Simulation summary

HSE12s predicts that B5N4Sb (space group I-4) has a calculated min. direct gap of 3.994 eV. r2SCAN meta-GGA predicts that W2Ga (space group I4/mcm) has a lowest optical phonon frequency at Γ (imaginary shown as negative) of 91.10 cm-1. CAM-B3LYP predicts that Na4H2O2BrCl (space group Pm) (uniaxially strained by -2% along [010]) (remark: without LO-TO splitting) has a highest Γ-point phonon frequency of 3824 cm-1. mBJ gives AgGaGeS4 (AGGS) (space group I-4) a calculated E_g of 2.74 eV. Measurements on AgGaGeS4 (Fdd2) find a band gap of 2.95 eV. DFT-LDA predicts that MgZn3S3Se (space group Amm2) (-1% (001) biaxial strain) has a volume of 20.2 A^3/atom. HSE06 hybrid DFT predicts that TaIrCu4 (space group F-43m) (remark: without LO-TO splitting) has a highest Γ-point phonon frequency of 389 cm-1. TPSS predicts that Mg4GeSiO8 (space group P3m1) has a volume of 10.9 A^3/atom. HSE06 hybrid DFT predicts that Mg3NiO4 (space group Pm-3m) has a maximum local spin moment of 1.684 μB. DFT (PBEsol) gives InB3AsSb3 (space group P3m1) (remark: without LO-TO splitting) a highest Γ-point phonon frequency of 640 cm-1. SCAN predicts that Au3Zn (space group Pm-3m) has a DOS within ~0.2 eV of E_F of 0.310 states/eV per atom. HISS gives MgCdSe2 (space group P-4m2) (+0.75% (100) biaxial strain) a calculated E_g of 2.67 eV. DFT-LDA gives HfSnSSe3 (space group Cm) a formation energy from the elements of -0.96 eV per atom. DFT (PBEsol) gives ScZn2 (space group P6/mmm) a formation energy from the elements of -0.38 eV per atom. PET-MAD-S 1.6 (machine-learned potential) predicts that WZnAl2 (space group I-4m2) (at 10 GPa) (remark: without LO-TO splitting) has a highest Γ-point phonon frequency of 390 cm-1. RPA@r2SCAN predicts that La2N (space group P-3m1) has a formation energy from the elements of -0.83 eV per atom. LDA+U gives LuCuOTe (space group P4/nmm) a calculated E_g of 1.34 eV. DFT (PBEsol) gives MgRh2PdB (space group P4/mmm) a formation energy from the elements of -0.41 eV per atom. DFT (PBEsol) predicts that TiIrRhGa (space group I-4m2) (remark: without LO-TO splitting) has a highest Γ-point phonon frequency of 260 cm-1. DFT (PBEsol) predicts that Li2PdGa (space group F-43m) has a formation energy from the elements of -0.54 eV per atom. r2SCAN meta-GGA predicts that In3GaTeSe2S (space group Pm) (remark: doubtful) has a conduction-band effective mass of 0.30 mₑ. SCAN gives bcc gold a DOS within ~0.4 eV of E_F of 0.268 states/eV per atom. rMS-RPBEl predicts that HfZrTi2As2 (space group I4mm) (under an applied pressure of 5 GPa) has a volume of 16.9 A^3/atom. rev-vdW-DF2 gives Ti2IrN (space group R-3m) (remark: doubtful: it includes the strain energy of another functional's geometry) a formation energy from the elements of -1.31 eV per atom. r2SCAN meta-GGA gives LiIrSe2 (space group R-3m) (+3% (11-20) biaxial strain) a volume of 19.4 A^3/atom.